Relaxed structures from a DFT study of interstitial O near the interface of SiO2 on Si(110)

They can include metastable forms and reference structures, such as a clean host or a free molecule. Learned potentials proposed many of the starting structures, and made any amorphous part.

A periodic cell (H6O74Si152), relaxed in r2SCAN:
232
Lattice="10.8886 0 0 0 11.5491 0 -0.1241 0.8352 31.0585" pbc="T T T"
Si 1.525 4.103 0.53
Si 1.502 0.322 0.607
Si 7.923 2.163 0.627
Si 7.956 6.088 0.639
Si 2.867 6.052 0.677
Si 1.436 7.903 0.663
Si 2.723 9.873 0.701
Si 6.625 0.212 0.829
Si 2.906 2.205 0.765
Si 6.67 4.138 0.847
Si 8.071 9.933 0.8
Si 6.686 8.043 0.853
Si 9.5 2.202 2.431
Si 0.027 4.118 2.428
Si 9.516 6.043 2.448
Si 0.01 0.3 2.486
Si -0.008 7.96 2.544
Si 9.54 9.91 2.616
Si 4.068 6.045 2.696
Si 3.989 9.887 2.691
Si 5.343 0.251 2.76
Si 4.051 2.21 2.786
Si 5.398 4.123 2.782
Si 5.38 7.998 2.771
Si 8.18 2.196 4.448
Si 1.288 0.283 4.501
Si 1.282 4.128 4.469
Si 8.184 6.043 4.458
Si 1.292 7.964 4.527
Si 6.813 0.271 4.573
Si 2.632 2.207 4.613
Si 6.831 4.122 4.599
Si 2.649 6.044 4.554
Si 6.824 7.971 4.596
Si 2.63 9.897 4.577
Si 8.177 9.9 4.551
Si 9.491 2.195 6.417
Si 10.842 4.125 6.421
Si 9.488 6.049 6.431
Si 5.418 0.275 6.475
Si 10.848 0.274 6.45
Si 4.051 2.202 6.489
Si 5.427 4.122 6.493
Si 4.052 6.041 6.457
Si 5.419 7.968 6.488
Si 10.848 7.966 6.468
Si 4.048 9.896 6.467
Si 9.5 9.896 6.486
Si 1.327 4.121 8.35
Si 1.336 0.271 8.374
Si 6.763 0.27 8.401
Si 2.692 2.199 8.402
Si 8.126 2.196 8.353
Si 6.767 4.12 8.42
Si 2.697 6.041 8.382
Si 8.123 6.048 8.366
Si 1.337 7.965 8.386
Si 6.76 7.97 8.42
Si 2.697 9.893 8.402
Si 8.124 9.893 8.396
Si 4.042 2.195 10.326
Si 9.494 2.193 10.274
Si -0.038 4.123 10.275
Si 5.407 4.119 10.345
Si 4.046 6.042 10.314
Si 9.489 6.047 10.29
Si -0.026 7.965 10.315
Si 5.405 7.968 10.348
Si 4.043 9.891 10.341
Si 9.502 9.888 10.304
Si -0.032 11.817 10.299
Si 5.402 11.818 10.323
Si 2.668 2.194 12.234
Si 8.131 2.192 12.2
Si 1.314 4.126 12.208
Si 2.686 6.044 12.232
Si 8.132 6.045 12.226
Si 8.142 9.884 12.221
Si 1.316 11.81 12.24
Si 6.783 11.805 12.226
Si 6.771 4.118 12.267
Si 1.319 7.965 12.261
Si 6.771 7.974 12.272
Si 2.682 9.891 12.271
Si 4.068 2.172 14.119
Si 9.5 2.188 14.109
Si -0.04 4.119 14.134
Si 4.08 6.063 14.134
Si 5.416 11.815 14.139
Si 5.408 4.107 14.201
Si 9.468 6.044 14.163
Si -0.046 7.962 14.195
Si 5.409 7.989 14.209
Si 4.033 9.903 14.215
Si 9.472 9.875 14.157
Si 10.829 11.798 14.157
Si 1.474 4.091 15.941
Si 2.729 2.114 16.023
Si 8.193 2.189 16.048
Si 2.713 6.069 16.023
Si 8.062 9.894 16.041
Si 8.054 6.027 16.062
Si 1.303 7.974 16.138
Si 1.27 11.823 16.098
Si 6.768 11.842 16.058
Si 6.742 4.063 16.151
Si 6.695 7.982 16.194
Si 2.66 9.9 16.159
Si 0.207 4.19 17.84
Si 9.587 5.983 17.82
Si 9.625 2.358 17.938
Si 9.391 9.966 17.943
Si 3.997 6.122 17.975
Si 10.724 8.012 18.002
Si 5.44 11.751 17.989
Si 3.811 1.864 18.099
Si 10.8 11.821 18.06
Si 5.508 4.367 18.19
Si 5.287 8.008 18.157
Si 3.957 9.969 18.156
O 4.445 3.24 18.699
H 2.734 1.486 19.044
O 8.559 2.859 19.103
O 1.055 4.312 19.266
O 8.856 5.604 19.258
O 3.035 6.069 19.31
O 8.502 10.077 19.335
O 6.403 11.703 19.329
O 0.767 11.526 19.436
O 6.529 4.499 19.453
O 3.084 10.266 19.537
O 6.102 7.712 19.582
Si 8.093 4.267 19.763
Si 1.901 5.345 20.197
Si 0.266 7.915 20.309
Si 7.422 10.853 20.25
Si 1.737 10.63 20.38
O 0.959 6.52 20.792
O 1.074 9.226 20.829
H 9.81 7.966 20.912
Si 6.119 8.198 21.12
O 6.665 9.722 21.126
O 8.43 4.108 21.308
O 8.099 11.905 21.273
O 2.542 4.542 21.43
O 1.953 11.474 21.732
O 4.634 8.225 21.782
O 6.997 7.215 22.087
O 3.118 2.116 22.337
O 4.985 4 22.346
Si 3.389 3.704 22.494
Si 7.734 0.861 22.769
O 6.633 2.034 22.773
Si 8.797 4.625 22.772
O 9.219 6.196 22.824
Si 2.113 0.996 22.931
O 10.041 3.777 23.327
Si 8.108 7.287 23.285
O 0.751 1.712 23.442
Si 6.115 3.435 23.374
Si 4.453 8.352 23.388
O 9.074 1.326 23.512
O 8.426 8.879 23.454
O 7.407 4.39 23.596
O 7.067 11.196 23.571
O 3.201 9.283 23.757
Si 10.253 2.311 23.984
O 2.961 4.061 24.027
O 4.14 6.876 23.998
O 5.823 8.963 24.021
Si 7.24 9.738 24.194
O 2.73 11.791 24.232
H 0.37 9.26 24.589
O 0.796 10.12 24.602
Si 2.398 10.286 24.744
O 5.367 3.292 24.817
O 7.822 6.855 24.843
Si 3.912 3.807 25.325
Si 3.616 6.706 25.526
O 10.132 2.511 25.596
O 2.011 6.967 25.618
O 7.595 9.938 25.759
O 10.291 7.161 25.904
O 9.08 4.882 26.123
O 4.006 5.239 26.087
Si 8.813 6.479 26.074
H 6.681 0.723 26.286
O 3.271 2.688 26.285
O 2.868 10.035 26.281
O 4.372 7.854 26.364
Si 9.469 3.437 26.747
Si 0.813 7.037 26.7
Si 6.773 10.902 26.787
O 5.309 10.286 26.974
Si 4.071 9.285 27.062
O 8.129 2.803 27.412
O 8.144 7.041 27.43
O 1.378 1.307 27.562
Si 2.657 2.28 27.711
O 0.889 5.753 27.652
O 1.021 8.303 27.669
O 10.479 3.587 28.008
O 7.484 10.88 28.239
O 9.871 12.03 28.346
O 2.186 3.627 28.486
O 9.694 9.427 28.492
O 3.744 1.48 28.61
Si 0.806 4.464 28.599
O 3.847 8.899 28.623
O 7.373 4.958 28.711
Si 0.551 12.124 28.739
Si 7.449 3.36 28.774
Si 7.415 6.557 28.781
Si 0.368 9.18 28.841
O 5.926 2.844 28.854
O 5.906 7.149 28.856
O 1.123 10.614 28.909
Si 8.94 10.809 28.883
Si 4.754 7.998 29.625
Si 4.802 2.053 29.688
O 8.3 2.917 30.094
O 0.572 4.877 30.145
O 8.291 6.99 30.089
O 0.684 1.335 30.166
O 0.485 8.505 30.303
O 3.76 6.996 30.426
O 5.523 0.888 30.545
O 8.863 10.884 30.492
O 5.508 9 30.642
H 3.541 10.709 30.618
O 4.001 3.03 30.7
H 5.582 5.033 30.777

A periodic cell (H6O74Si152), relaxed in r2SCAN:
232
Lattice="10.8886 0 0 0 11.5491 0 -0.1241 0.8352 31.0585" pbc="T T T"
Si 1.525 4.103 0.529
Si 1.502 0.322 0.606
Si 7.928 2.163 0.622
Si 7.963 6.088 0.637
Si 2.868 6.052 0.677
Si 1.439 7.904 0.669
Si 2.726 9.874 0.699
Si 6.63 0.213 0.828
Si 2.908 2.205 0.76
Si 6.675 4.138 0.842
Si 8.073 9.932 0.802
Si 6.691 8.041 0.856
Si 9.505 2.204 2.427
Si 0.031 4.12 2.428
Si 9.522 6.045 2.446
Si 0.015 0.303 2.487
Si -0.003 7.963 2.548
Si 9.545 9.913 2.616
Si 4.072 6.046 2.695
Si 3.994 9.889 2.688
Si 5.348 0.254 2.758
Si 4.053 2.212 2.782
Si 5.402 4.124 2.776
Si 5.384 7.999 2.772
Si 8.186 2.2 4.444
Si 1.295 0.286 4.501
Si 1.289 4.131 4.468
Si 8.19 6.046 4.452
Si 1.3 7.968 4.527
Si 6.819 0.275 4.57
Si 2.638 2.21 4.611
Si 6.837 4.125 4.592
Si 2.655 6.048 4.553
Si 6.83 7.975 4.595
Si 2.637 9.902 4.575
Si 8.182 9.904 4.551
Si 10.855 0.279 6.45
Si 9.499 2.2 6.413
Si 10.85 4.13 6.419
Si 9.497 6.054 6.423
Si 5.425 0.28 6.472
Si 4.058 2.207 6.485
Si 5.434 4.126 6.483
Si 4.059 6.046 6.455
Si 5.425 7.974 6.487
Si 10.856 7.972 6.467
Si 4.056 9.902 6.465
Si 9.507 9.901 6.485
Si 8.135 2.202 8.348
Si 1.336 4.127 8.348
Si 1.344 0.277 8.373
Si 6.773 0.277 8.397
Si 2.701 2.204 8.398
Si 6.777 4.127 8.406
Si 2.705 6.049 8.381
Si 8.132 6.056 8.355
Si 1.346 7.974 8.384
Si 6.769 7.977 8.417
Si 2.707 9.9 8.399
Si 8.132 9.9 8.396
Si 4.054 2.202 10.32
Si 9.503 2.199 10.27
Si -0.03 4.131 10.271
Si 5.416 4.127 10.326
Si 4.058 6.053 10.312
Si 9.501 6.058 10.275
Si -0.016 7.976 10.313
Si 5.418 7.978 10.347
Si 4.055 9.9 10.337
Si 9.508 9.897 10.306
Si -0.023 11.823 10.299
Si 5.415 11.825 10.319
Si 2.677 2.201 12.223
Si 8.141 2.197 12.196
Si 1.327 4.135 12.2
Si 6.788 4.13 12.237
Si 2.695 6.056 12.228
Si 8.146 6.058 12.204
Si 8.158 9.898 12.233
Si 1.327 11.818 12.239
Si 6.788 11.813 12.229
Si 1.332 7.98 12.257
Si 6.784 7.986 12.274
Si 2.697 9.902 12.27
Si 4.073 2.188 14.109
Si 9.517 2.194 14.101
Si -0.03 4.126 14.122
Si 4.079 6.07 14.135
Si 9.498 6.062 14.126
Si 5.417 11.825 14.142
Si 5.413 4.118 14.151
Si -0.024 7.98 14.195
Si 5.417 7.993 14.211
Si 4.038 9.905 14.222
Si 9.494 9.896 14.174
Si -0.024 11.818 14.173
Si 1.46 4.103 15.948
Si 8.204 2.202 16.032
Si 8.081 6.047 16.002
Si 2.712 6.067 16.034
Si 2.784 2.166 16.052
Si 6.775 4.096 16.066
Si 8.062 9.908 16.052
Si 1.327 11.854 16.116
Si 6.77 11.862 16.06
Si 1.301 7.973 16.16
Si 6.705 7.983 16.195
Si 2.672 9.902 16.177
Si 9.514 5.943 17.829
Si 9.628 2.327 17.936
Si 0.179 4.184 17.852
Si 4.094 2.178 18.03
Si 5.443 4.11 18.026
Si 4.027 5.994 17.975
Si 10.682 7.976 18.011
Si 9.401 9.963 17.951
Si -0.058 11.812 18.048
Si 5.45 11.805 18.012
Si 5.282 7.945 18.161
Si 3.987 9.98 18.168
O 8.585 2.768 19.14
O 8.597 5.521 19.143
O 3.094 2.075 19.346
O 1.07 4.268 19.278
O 3.082 5.973 19.329
O 6.434 11.713 19.332
H 2.344 2.683 19.401
O 6.367 4.147 19.403
O 8.53 10.086 19.353
O 0.8 11.557 19.429
O 3.115 10.282 19.545
O 6.088 7.667 19.593
Si 7.951 4.146 19.721
Si 1.903 5.328 20.213
Si 0.273 7.927 20.3
Si 7.431 10.847 20.258
Si 1.762 10.653 20.372
O 0.974 6.524 20.766
O 1.091 9.238 20.791
H 9.836 7.966 20.945
Si 6.103 8.184 21.121
O 6.655 9.705 21.104
O 8.292 4.127 21.275
O 8.093 11.885 21.304
O 2.497 4.506 21.457
O 1.952 11.464 21.747
O 4.619 8.219 21.787
O 6.976 7.203 22.092
O 3.106 2.102 22.418
O 4.955 3.99 22.358
Si 3.362 3.69 22.53
Si 8.734 4.605 22.733
Si 7.702 0.837 22.793
O 6.61 2.02 22.783
O 9.189 6.167 22.802
Si 2.085 0.975 22.957
O 9.976 3.726 23.247
Si 8.098 7.274 23.278
O 0.707 1.689 23.425
Si 6.086 3.42 23.384
Si 4.44 8.337 23.395
O 8.411 8.869 23.443
O 9.03 1.284 23.567
O 7.374 4.38 23.607
O 7.015 11.171 23.574
O 3.192 9.271 23.769
Si 10.214 2.294 23.969
O 4.127 6.861 24.004
O 5.814 8.931 24.032
O 2.94 4.084 24.055
Si 7.224 9.716 24.196
O 2.67 11.765 24.266
H 0.351 9.193 24.63
O 0.769 10.056 24.622
O 5.341 3.276 24.826
O 7.826 6.852 24.84
Si 2.368 10.252 24.762
Si 3.895 3.807 25.344
Si 3.616 6.699 25.538
O 10.132 2.537 25.577
O 2.012 6.963 25.631
O 7.591 9.922 25.757
O 10.294 7.167 25.907
O 9.082 4.889 26.126
O 4.008 5.235 26.109
Si 8.815 6.484 26.074
H 6.695 0.715 26.284
O 3.251 2.685 26.296
O 2.848 10.009 26.296
O 4.377 7.848 26.37
Si 9.466 3.442 26.742
Si 0.812 7.031 26.711
Si 6.77 10.892 26.782
O 5.298 10.291 26.957
Si 4.069 9.278 27.065
O 8.125 2.803 27.401
O 8.142 7.045 27.428
O 1.369 1.298 27.571
Si 2.646 2.272 27.723
O 0.882 5.74 27.652
O 1.02 8.289 27.689
O 10.473 3.578 28.008
O 7.475 10.861 28.238
O 9.861 12.02 28.344
O 2.176 3.616 28.503
O 9.687 9.417 28.495
O 3.74 1.475 28.617
Si 0.797 4.456 28.605
O 3.855 8.9 28.628
O 7.375 4.957 28.706
Si 0.538 12.116 28.745
O 5.924 2.842 28.846
Si 7.447 3.358 28.766
Si 7.417 6.556 28.78
O 5.909 7.147 28.859
Si 0.361 9.172 28.852
O 1.113 10.608 28.918
Si 8.932 10.797 28.883
Si 4.759 7.996 29.629
Si 4.803 2.052 29.687
O 8.298 2.913 30.086
O 0.561 4.876 30.149
O 8.296 6.987 30.086
O 0.67 1.329 30.172
O 0.475 8.503 30.317
O 3.763 6.995 30.427
O 5.529 0.888 30.543
O 8.858 10.879 30.491
O 5.513 8.998 30.646
H 3.543 10.709 30.615
O 4.006 3.031 30.699
H 5.59 5.034 30.771

A periodic cell (H6O74Si152), relaxed in HSE06:
232
Lattice="10.8886 0 0 0 11.5491 0 -0.1241 0.8352 31.0585" pbc="T T T"
Si 1.512 0.314 0.643
Si 1.529 4.093 0.55
Si 7.93 2.164 0.657
Si 2.871 6.047 0.695
Si 7.959 6.085 0.663
Si 1.444 7.899 0.694
Si 2.731 9.867 0.738
Si 2.914 2.2 0.791
Si 8.061 9.931 0.821
Si 6.625 0.217 0.857
Si 6.675 4.136 0.874
Si 6.684 8.036 0.876
Si 0.03 4.121 2.445
Si 0.013 0.302 2.511
Si 9.506 2.205 2.455
Si 9.521 6.045 2.466
Si -0.007 7.963 2.564
Si 9.542 9.913 2.63
Si 4.072 6.044 2.713
Si 3.996 9.888 2.721
Si 5.347 0.254 2.787
Si 4.059 2.212 2.809
Si 5.403 4.125 2.804
Si 5.381 7.998 2.793
Si 1.293 0.289 4.519
Si 8.185 2.203 4.465
Si 1.286 4.135 4.482
Si 8.189 6.05 4.468
Si 1.297 7.972 4.541
Si 6.821 0.278 4.592
Si 2.633 2.214 4.628
Si 6.839 4.129 4.613
Si 2.651 6.052 4.566
Si 6.831 7.977 4.61
Si 2.633 9.905 4.598
Si 8.182 9.906 4.566
Si 9.498 2.206 6.428
Si 10.847 4.136 6.43
Si 9.496 6.061 6.433
Si 5.423 0.287 6.487
Si 10.851 0.285 6.462
Si 4.057 2.213 6.497
Si 5.429 4.134 6.494
Si 4.057 6.054 6.463
Si 5.423 7.98 6.497
Si 10.852 7.979 6.477
Si 4.056 9.909 6.48
Si 9.505 9.907 6.5
Si 1.342 0.285 8.378
Si 6.771 0.287 8.41
Si 2.697 2.214 8.405
Si 8.131 2.212 8.356
Si 1.335 4.137 8.354
Si 6.773 4.137 8.411
Si 2.702 6.06 8.384
Si 8.127 6.065 8.358
Si 1.344 7.985 8.389
Si 6.767 7.987 8.425
Si 2.704 9.911 8.408
Si 8.128 9.91 8.41
Si -0.027 0.286 10.299
Si 5.41 0.289 10.328
Si 4.049 2.214 10.324
Si 9.502 2.211 10.272
Si -0.033 4.143 10.274
Si 5.41 4.14 10.324
Si 4.054 6.067 10.31
Si 9.5 6.071 10.27
Si -0.021 7.991 10.311
Si 4.053 9.914 10.341
Si 9.504 9.911 10.32
Si 5.412 7.993 10.35
Si 2.67 2.215 12.225
Si 8.138 2.209 12.192
Si 6.79 4.143 12.222
Si 1.323 4.151 12.202
Si 2.688 6.075 12.22
Si 8.136 6.079 12.188
Si 1.327 8.001 12.25
Si 8.153 9.917 12.25
Si 1.322 11.831 12.233
Si 6.783 11.83 12.236
Si 6.78 8.006 12.271
Si 2.693 9.919 12.267
Si 4.069 2.203 14.105
Si 9.514 2.208 14.094
Si 5.408 4.132 14.123
Si -0.054 4.155 14.109
Si 4.089 6.088 14.108
Si 9.49 6.095 14.098
Si -0.033 8.007 14.18
Si 5.416 8.018 14.205
Si 4.036 9.923 14.215
Si 9.475 9.916 14.203
Si -0.03 11.829 14.163
Si 5.417 11.84 14.152
Si 1.428 4.145 15.928
Si 2.733 2.212 16.011
Si 8.205 2.221 16.024
Si 6.794 4.122 16.01
Si 2.714 6.086 15.987
Si 8.063 6.087 15.957
Si 1.312 7.98 16.122
Si 8.064 9.941 16.115
Si 1.329 11.867 16.093
Si 6.753 11.896 16.08
Si 6.694 8.013 16.195
Si 2.677 9.911 16.168
Si 0.155 4.218 17.844
Si 9.486 5.95 17.77
Si 9.633 2.343 17.919
Si 5.471 4.207 17.939
Si 4.017 6.016 17.921
Si 3.86 2.546 18.043
Si 10.721 7.935 17.973
Si 9.491 9.937 17.982
Si -0.032 11.842 18.029
Si 5.543 11.6 18.092
Si 5.278 7.916 18.164
Si 3.971 9.893 18.173
O 4.619 1.251 18.671
H 2.8 2.891 19.017
O 8.594 2.778 19.124
O 8.585 5.53 19.092
O 6.698 11.399 19.203
O 6.369 4.153 19.327
O 0.91 4.424 19.308
O 3.093 5.896 19.272
O 0.901 11.662 19.374
O 8.809 9.964 19.494
O 3.088 10.214 19.536
O 6.081 7.634 19.595
Si 7.946 4.159 19.677
Si 1.902 5.349 20.201
Si 0.278 7.916 20.277
Si 1.745 10.665 20.337
Si 7.619 10.691 20.302
O 0.961 9.312 20.725
O 1.119 6.624 20.8
H 9.841 7.846 20.912
Si 6.141 8.112 21.133
O 6.802 9.584 21.138
O 8.256 4.153 21.236
O 8.134 11.829 21.323
O 2.494 4.505 21.433
O 1.945 11.44 21.728
O 4.66 8.216 21.79
O 6.972 7.114 22.118
O 3.046 2.09 22.346
O 4.939 3.923 22.331
Si 3.339 3.667 22.497
Si 8.709 4.561 22.708
Si 7.702 0.78 22.8
O 6.613 1.964 22.767
O 9.19 6.111 22.827
Si 2.06 0.956 22.932
O 9.932 3.651 23.204
Si 8.096 7.213 23.3
O 0.68 1.643 23.427
Si 6.071 3.362 23.357
Si 4.457 8.321 23.394
O 8.418 8.805 23.45
O 9.008 1.222 23.612
O 7.35 4.33 23.577
O 7.002 11.109 23.556
O 3.232 9.285 23.753
Si 10.189 2.249 23.972
O 2.933 4.037 24.03
O 4.095 6.856 23.993
O 5.836 8.869 24.053
Si 7.238 9.666 24.196
O 2.682 11.768 24.237
H 0.412 9.171 24.575
O 0.811 10.039 24.618
Si 2.406 10.256 24.749
O 5.326 3.224 24.799
O 7.83 6.807 24.864
Si 3.89 3.773 25.318
Si 3.603 6.675 25.529
O 10.119 2.528 25.574
O 2.002 6.934 25.65
O 7.623 9.902 25.745
O 10.292 7.139 25.94
O 4.01 5.207 26.067
Si 8.816 6.457 26.102
O 9.078 4.866 26.152
O 3.248 2.671 26.292
O 2.897 10.011 26.277
H 6.696 12.233 26.262
O 4.366 7.813 26.37
Si 0.811 7.022 26.736
Si 9.475 3.424 26.758
Si 6.798 10.866 26.769
O 5.341 10.237 26.957
Si 4.094 9.252 27.058
O 8.146 2.79 27.445
O 8.14 7.025 27.452
O 1.393 1.289 27.606
Si 2.663 2.272 27.73
O 0.887 5.753 27.7
O 1.022 8.294 27.695
O 10.501 3.57 28.002
O 7.51 10.861 28.217
O 9.889 12.011 28.382
O 2.195 3.621 28.497
O 9.706 9.415 28.532
O 3.768 1.493 28.62
Si 0.813 4.448 28.619
O 3.878 8.885 28.623
O 7.391 4.947 28.74
Si 7.467 3.352 28.805
Si 7.42 6.543 28.807
Si 0.564 12.105 28.778
O 5.946 2.842 28.891
O 5.911 7.125 28.885
Si 0.379 9.168 28.872
O 1.135 10.598 28.943
Si 8.946 10.795 28.9
Si 4.763 7.985 29.642
Si 4.811 2.059 29.713
O 8.312 2.918 30.129
O 8.289 6.98 30.115
O 0.695 1.311 30.205
O 0.579 4.843 30.169
O 0.501 8.499 30.333
O 3.756 7.001 30.444
O 8.827 10.877 30.502
O 5.523 0.896 30.577
O 3.999 3.028 30.719
O 5.516 8.982 30.661
H 3.55 10.703 30.657
H 5.59 5.028 30.804

A periodic cell (H6O74Si152), relaxed in HSE06:
232
Lattice="10.8886 0 0 0 11.5491 0 -0.1241 0.8352 31.0585" pbc="T T T"
Si 1.526 4.099 0.546
Si 1.509 0.32 0.64
Si 7.924 2.169 0.657
Si 2.866 6.052 0.69
Si 7.953 6.091 0.657
Si 1.438 7.904 0.686
Si 2.726 9.871 0.736
Si 2.908 2.205 0.791
Si 8.058 9.938 0.815
Si 6.619 0.222 0.853
Si 6.67 4.142 0.874
Si 6.68 8.043 0.871
Si 0.024 4.12 2.441
Si 0.008 0.301 2.506
Si 9.501 2.204 2.454
Si 9.514 6.044 2.464
Si -0.011 7.961 2.559
Si 9.537 9.912 2.624
Si 4.067 6.045 2.71
Si 3.991 9.887 2.719
Si 5.341 0.253 2.783
Si 4.056 2.213 2.807
Si 5.399 4.127 2.805
Si 5.378 7.998 2.789
Si 1.288 0.284 4.515
Si 8.18 2.198 4.463
Si 1.281 4.13 4.479
Si 8.185 6.044 4.469
Si 1.291 7.965 4.538
Si 6.816 0.271 4.588
Si 2.629 2.209 4.625
Si 6.834 4.124 4.616
Si 2.647 6.046 4.564
Si 6.826 7.971 4.607
Si 2.628 9.898 4.596
Si 8.178 9.9 4.56
Si 9.493 2.196 6.426
Si 10.841 4.126 6.427
Si 9.49 6.05 6.438
Si 5.417 0.276 6.483
Si 10.847 0.275 6.459
Si 4.052 2.203 6.495
Si 5.426 4.123 6.501
Si 4.053 6.042 6.462
Si 5.418 7.969 6.495
Si 10.848 7.967 6.475
Si 4.05 9.897 6.478
Si 9.501 9.896 6.491
Si 1.338 0.271 8.376
Si 6.765 0.271 8.404
Si 2.693 2.199 8.403
Si 8.126 2.197 8.356
Si 1.329 4.122 8.351
Si 6.768 4.122 8.423
Si 2.697 6.042 8.383
Si 8.123 6.049 8.367
Si 1.339 7.966 8.387
Si 6.762 7.97 8.422
Si 2.698 9.894 8.406
Si 8.123 9.894 8.397
Si 4.044 2.196 10.322
Si 9.496 2.194 10.271
Si -0.037 4.124 10.271
Si 5.406 4.12 10.342
Si 4.048 6.043 10.311
Si 9.492 6.049 10.285
Si -0.025 7.966 10.31
Si 5.406 7.968 10.347
Si 4.046 9.891 10.34
Si 9.504 9.889 10.299
Si -0.031 11.817 10.296
Si 5.403 11.818 10.321
Si 2.667 2.194 12.222
Si 8.132 2.193 12.192
Si 1.317 4.127 12.2
Si 2.687 6.045 12.224
Si 8.134 6.046 12.215
Si 8.143 9.884 12.213
Si 1.318 11.81 12.23
Si 6.787 11.805 12.218
Si 6.774 4.12 12.257
Si 1.322 7.966 12.252
Si 6.774 7.974 12.266
Si 2.683 9.892 12.265
Si 4.072 2.172 14.1
Si 9.504 2.188 14.094
Si -0.038 4.12 14.122
Si 9.473 6.047 14.146
Si 4.082 6.066 14.122
Si 9.475 9.874 14.145
Si 5.418 11.815 14.126
Si 10.829 11.797 14.141
Si 5.407 4.109 14.182
Si -0.043 7.963 14.18
Si 5.412 7.991 14.201
Si 4.036 9.903 14.204
Si 1.482 4.09 15.921
Si 2.731 2.111 15.997
Si 8.197 2.189 16.03
Si 8.055 6.032 16.036
Si 2.715 6.071 16.009
Si 8.063 9.894 16.027
Si 6.774 11.842 16.039
Si 6.753 4.065 16.118
Si 1.303 7.973 16.121
Si 2.66 9.898 16.142
Si 1.275 11.821 16.074
Si 6.694 7.984 16.186
Si 0.213 4.196 17.816
Si 9.588 5.981 17.789
Si 9.635 2.361 17.911
Si 9.394 9.974 17.927
Si 4.006 6.111 17.957
Si 10.717 8.013 17.978
Si 5.443 11.739 17.967
Si 10.808 11.827 18.032
Si 3.822 1.856 18.062
Si 5.525 4.362 18.15
Si 3.952 9.968 18.14
Si 5.279 8.006 18.151
O 4.468 3.231 18.64
H 2.747 1.492 19.014
O 8.583 2.856 19.085
O 1.05 4.322 19.245
O 8.859 5.597 19.223
O 3.058 6.032 19.294
O 8.515 10.098 19.321
O 6.398 11.687 19.309
O 6.543 4.486 19.412
O 0.777 11.544 19.406
O 3.083 10.28 19.517
O 6.083 7.714 19.579
Si 8.103 4.263 19.733
Si 1.906 5.341 20.178
Si 7.422 10.854 20.235
Si 0.273 7.917 20.28
Si 1.733 10.642 20.355
O 0.984 6.534 20.758
O 1.068 9.236 20.785
H 9.824 7.955 20.895
Si 6.12 8.199 21.116
O 6.679 9.714 21.105
O 8.428 4.117 21.28
O 8.079 11.911 21.264
O 2.521 4.537 21.423
O 1.927 11.473 21.717
O 4.643 8.233 21.788
O 6.997 7.22 22.085
O 3.071 2.113 22.327
O 4.956 3.974 22.332
Si 3.36 3.694 22.486
Si 7.714 0.85 22.762
O 6.615 2.022 22.774
Si 8.774 4.619 22.752
O 9.203 6.186 22.818
Si 2.076 0.989 22.922
O 10.001 3.758 23.318
Si 8.103 7.281 23.288
O 0.713 1.697 23.437
Si 6.091 3.426 23.359
Si 4.458 8.355 23.391
O 9.046 1.309 23.52
O 8.426 8.87 23.456
O 7.375 4.392 23.558
O 7.049 11.179 23.551
O 3.221 9.301 23.757
Si 10.22 2.3 23.984
O 2.947 4.052 24.021
O 4.117 6.887 23.999
O 5.834 8.942 24.028
Si 7.241 9.731 24.189
O 2.701 11.792 24.22
H 0.401 9.225 24.599
O 0.81 10.089 24.615
Si 2.406 10.287 24.746
O 5.353 3.291 24.804
O 7.831 6.849 24.847
Si 3.9 3.805 25.316
Si 3.604 6.708 25.528
O 10.105 2.511 25.594
O 2.002 6.964 25.639
O 7.604 9.952 25.745
O 10.288 7.147 25.933
O 9.063 4.877 26.135
O 3.999 5.238 26.07
Si 8.807 6.473 26.088
H 6.665 0.724 26.277
O 3.266 2.693 26.285
O 2.894 10.043 26.277
O 4.365 7.847 26.369
Si 0.81 7.041 26.726
Si 9.465 3.438 26.756
Si 6.782 10.905 26.779
O 5.332 10.267 26.981
Si 4.085 9.28 27.065
O 8.139 2.807 27.447
O 8.132 7.033 27.441
O 1.396 1.308 27.595
Si 2.668 2.29 27.719
O 0.896 5.774 27.693
O 1.013 8.315 27.682
O 10.495 3.599 27.996
O 7.508 10.897 28.22
O 9.891 12.034 28.379
O 2.194 3.638 28.483
O 9.701 9.438 28.524
O 3.767 1.506 28.612
Si 0.814 4.467 28.61
O 3.864 8.898 28.625
O 7.382 4.961 28.74
Si 7.462 3.367 28.807
Si 7.413 6.557 28.8
Si 0.569 12.123 28.768
O 5.941 2.855 28.895
O 5.904 7.141 28.877
Si 0.374 9.187 28.863
O 1.135 10.614 28.932
Si 8.946 10.819 28.897
Si 4.755 7.996 29.638
Si 4.806 2.068 29.71
O 8.309 2.931 30.129
O 8.283 6.993 30.109
O 0.703 1.325 30.197
O 0.582 4.856 30.161
O 0.497 8.513 30.322
O 3.753 7.006 30.44
O 8.83 10.893 30.5
O 5.516 0.903 30.573
O 3.991 3.034 30.717
O 5.509 8.991 30.658
H 3.546 10.708 30.656
H 5.58 5.031 30.807
